DFT results

Within r2SCAN, In_Mg in AgMg2 (space group I4/mmm, no. 139) (1 in 18) (remark: doubtful) is found to have an electronic density of states near the Fermi level (within about 0.4 eV) of 0.236 states/eV per atom.
Bi3Zn2Ba4Sb (space group Cm, no. 8) was studied in PBE, where its ΔE_mix vs. Ibam Ba2ZnBi2 and Ibam Ba2ZnSb2 equals 1.283 meV/atom.
Within PET-MAD-S 1.6 (machine-learned potential), MoNbN2 (space group P3m1, no. 156) is found to have a bulk modulus of 262 GPa.
the AlZr3 (111) surface (space group Pm-3m, no. 221) (5.1 Å film) was studied in LDA (remark: doubtful: it includes the strain energy of another functional's geometry), where its E_surf equals 1.85 J/m2.